{"formula": "HfZrO4 (hafnium zirconium oxide)", "sg": "Pc, monoclinic", "case": "Si_Hf–v_O center, ordered alloy, lowest-energy configuration for each charge state", "xc": "HSE06", "remark": "the supercell may bias an open shell's anisotropy; not checked against measurements", "lowest principal value of the elastic dipole (positive if it expands the crystal) (charge -1, Fermi level at the valence band top) [eV]": 0.4, "middle principal value of the elastic dipole (positive if it expands the crystal) (charge -1, Fermi level at the valence band top) [eV]": 4.4, "highest principal value of the elastic dipole (positive if it expands the crystal) (charge -1, Fermi level at the valence band top) [eV]": 7.2}
{"formula": "H2O_ad on the molybdenum (110) facet already bearing Cp ligands at a surface density of 2.3 nm⁻²", "case": "periodic surface cell of 1.75 square nanometres", "xc": "optB88-vdW//rev-vdW-DF2", "remark": "the same calculation in rev-vdW-DF2 missed its lab check on clean surfaces", "adsorption energy (negative if bound) [eV]": -0.62}
{"formula": "the reaction CH3NC(CH2)NCH3* → CH3NCNCH3* + CH2* on Si-terminated CoSi2(111) precovered with 16.1 Si per nm²", "case": "1.12 nm² cell", "xc": "RPBE//rev-vdW-DF2", "remark": "the barrier may be too high, as the path starts above the reactants' lowest state; the surface itself rearranges", "activation barrier from the adsorbed reactant [eV]": 1.86, "reverse activation barrier from the separately adsorbed products [eV]": 1.05}
{"formula": "Cu(100) with one Cu atom 3.6 Å below the surface replaced by Mo", "xc": "RPBE on rescaled rev-vdW-DF2 geometries", "remark": "the same calculation in rev-vdW-DF2 missed its lab check on pure metals", "substitution energy (Mo taken from solid Mo, Cu returned to solid Cu) [eV]": 1.79, "segregation energy (from the like site 5.4 Å deep, negative if this site is favored) [eV]": 0.10}